cyclo[C(CH2CH3)CH2CH2CH2CHCH] adsorbed on Ru(0001) by rev-vdW-DF2 => Bader charge on the adsorbate (net) -0.30 e, ΔΦ upon adsorption (1 adsorbate per 1.02 nm²) -1.25 eV, highest harmonic vibrational frequency of the adsorbate 3019 cm-1
MoOCl4 adsorbed on Mo(110) precovered with 3.6 C2H5 per nm², 1.12 nm² cell by rev-vdW-DF2 (remark: the layer rearranges into a higher form than its reference, and a lower one may exist; an adsorbed state may be short-lived; it may split as it lands) => Bader charge on the adsorbate (net) -2.33 e, adsorbate-induced work function change 1.36 eV, highest harmonic vibrational frequency of the adsorbate 500 cm-1
CO adsorbate on a dried a-SiO2 slab with strained, exposed Si and 1.4 free OH groups/nm², molecular adsorption, coverage 0.69 nm⁻² by r2SCAN+rVV10 (remark: one small patch, and a learned potential made the glass; the surface is metastable, as it has a lower form; at best metastable, as a reacted form is lower in r2SCAN+rVV10) => Bader charge on the adsorbate (net, positive for electron loss) 0.02 e, vacuum energy level shift on adsorption 0.03 eV